Simulation summary

Compound  Space group  Functional  Density-of-states mass of the n side's electrons [mₑ]  Calculated excess of its least direct gap over that gap [eV]
KMg<sub>2</sub>BiSe  P2<sub>1</sub>/m, monoclinic  HSE06 with spin-orbit coupling  0.23  0.02